First-principles data

S on Se's site beside a vacancy of Se across the layer in free-standing monolayer 2H-WSe2
functional: r2SCAN+rVV10
remark: not checked against measurements
neutral formation energy from α-S and solid Se: 2.36 eV

adatom of vanadium on free-standing monolayer 2H-WS2
functional: HSE06
remark: a hybrid suits the metal reservoir poorly; not checked against measurements
zero-charge defect formation energy, bcc vanadium metal reservoir: 2.44 eV

complex of Ni_Mo and a nearby H adatom in unsupported monolayer 2H-MoS2
functional: r2SCAN+rVV10
remark: a lower bound, as the guest's own compounds aren't counted; not checked against measurements
formation energy when neutral (Mo-rich, with Ni from fcc Ni and H from H2 gas): 4.02 eV
formation energy when neutral (S-rich, with Ni from fcc Ni and H from H2 gas): 1.25 eV